Calculated properties

Within transition-state theory on ωB97M-V//r2SCAN+rVV10, tricarbonyl(trimethylenemethane)ruthenium adsorbed on a full inhibitor layer of 1,3-dimethylimidazol-2-ylidene (bound by IMe + H* → C5H9N2*; 0.7 per nm²) on methyl-terminated amorphous SiO2 with residual OH (2.8 Si-CH3 and 1.4 OH per nm²), a model of SiOCH (in-plane cell area 1.45 nm², pressure of the gas 10 Pa) (remark: not checked against measurements; one patch of a glass that a learned potential made; the slab may have a lower form; with estimated vibrations) is found to have a log10 of the equilibrium site occupancy (fraction of sites) by the intact molecule at 250 °C, neglecting reactions of -8.8. Within transition-state theory on ωB97M-V//r2SCAN+rVV10, 1-octanethiol adsorbed on a-Si3N4 surface bearing 4.3 NH2 groups and 4.3 NH groups per nm² (in-plane cell area 2.33 nm², pressure of the gas 10 Pa) (remark: not checked against measurements; one patch of a glass that a learned potential made; the slab has a lower form) is found to have a log10 of the equilibrium site occupancy (fraction of sites) by the intact molecule at 250 °C, neglecting reactions of -5.5. Tricarbonyl(2,3-dimethylbutadiene)ruthenium adsorbed on a full inhibitor layer of ethanol (bound by EtOH → C2H5O* + ½ H2; 5.7 per nm²), less one molecule per cell, on bare Ru(0001) surface (in-plane cell area 1.57 nm², pressure of the gas 10 Pa) was studied in transition-state theory on optB88-vdW//r2SCAN+rVV10 (remark: not checked against measurements; it binds more strongly between the inhibitors; with estimated vibrations), where its log10 of the equilibrium site occupancy (fraction of sites) by the intact molecule at 250 °C, neglecting reactions equals -10.1. Within transition-state theory on rev-vdW-DF2//r2SCAN+rVV10, 1,2-ethanedithiol adsorbed on bare W(110) surface (in-plane cell area 1.13 nm², pressure of the gas 10 Pa) (remark: this method missed its lab check on desorption) is found to have a log10 of the equilibrium site occupancy (fraction of sites) by the intact molecule at 250 °C, neglecting reactions of 0.0.